Calculated properties

r2SCAN+rVV10 gives O₂ adsorbed on a bare ZrN(100) slab (molecularly adsorbed at 0.73 per nm²) (remark: the program warned about an electronic state) a shortest O-Zr bond length between adsorbate and surface of 2.04 Å and a largest change in O–O bond distance upon adsorption of 0.227 Å.